First-principles data

PET-OMAD-S (machine-learned potential) run on Pd4Te in Fdd2 finished: enthalpy of formation = -0.18 eV per atom
DFT-PBEsol run on Mg3Zn3S4Se2 in Cm, neutral point defect Mg_Se (next to 1 Mg and 3 Zn), supercell size: 36 atoms, reference: pure elements finished: formation energy = 4.11 eV
DFT (r2SCAN) run on CaCoNi2Ga4 in R-3m finished: a = 4.004 Å, c-axis lattice parameter = 26.96 Å, mass density = 6.594 g/cm^3, ⟨dNN⟩ = 2.521 Å, minimum interatomic distance = 2.420 Å
vdW-DF2 run on Y6In2CO in Fm-3m, neutral point defect In_Y, supercell size: 30 atoms finished: mean density of states in a window of roughly ±0.4 eV centred on EF = 0.454 states/eV per atom
hybrid DFT (HSE06) run on Ga2AlAs3 in C2, Si substituting for As (site 2 of 3), 1 in 24 finished: calculated largest spacing between adjacent energy levels near the Fermi level = 1.594 eV, calculated energy of the lowest unoccupied state relative to the highest occupied state = 0.000 eV
hybrid DFT (HSE06) run on TlHF2 in I4/mcm finished: enthalpy of formation = -1.77 eV per atom
hybrid DFT (HSE06) run on SrIrSi in P4/nmm finished: mean density of states in a window of roughly ±0.2 eV centred on EF = 0.406 states/eV per atom
hybrid DFT (HSE06) run on BaNi4O8 in R-3m, W substituting for Ni (site 1 of 2), 6.25% W finished: net spin magnetization integrated over the cell = 10 μB, maximum atom-resolved spin moment = 1.118 μB
DFT (r2SCAN) run on Ca2Ir4ZnGa3 in P-4m2 finished: mean density of states in a window of roughly ±0.4 eV centred on EF = 0.357 states/eV per atom
DFT-PBEsol run on hcp Au, (11-20)-oriented surface, d_slab = 7.1 Å finished: calculated energy gap = 0.00 eV [experimental value: bulk Au (phase not stated): band gap = 0 eV (a metal, no gap)]
hybrid DFT (HSE06) run on La2Zn6SiGe in Amm2 finished: enthalpy of formation = -0.52 eV per atom
DFT-PBEsol run on PdCu5Zn6 in Cmmm, neutral point defect V_Zn (next to 6 Cu, 2 Pd and 4 Zn), supercell size: 36 atoms finished: mean density of states in a window of roughly ±0.4 eV centred on EF = 0.301 states/eV per atom
PBEsol+SOC run on B1 PuSb, (001)-oriented surface, d_slab = 6.1 Å finished: vacuum work function = 4.40 eV
DFT (r2SCAN) run on Zr3Se, film with its surfaces parallel to the (110) planes, thickness ≈ 8 Å, Hf substituted for the outermost Zr finished: vacuum work function = 3.34 eV
PET-OMat-S (machine-learned potential) run on Pt3Pd2Zn4 in P-3m1 finished: cell volume per atom = 14.7 Å³/atom
DFT (r2SCAN) run on ordered In0.75Al0.25Sb in Cm, point defect Sn_Sb (site 7 of 8), 1 out of 16 finished: a = 30.03 Å, b lattice parameter = 4.529 Å, c-axis lattice parameter = 7.942 Å, average nearest-neighbor distance at the 4-coordinate dopant site = 2.781 Å, lattice volume change on a per-atom basis = -0.069 %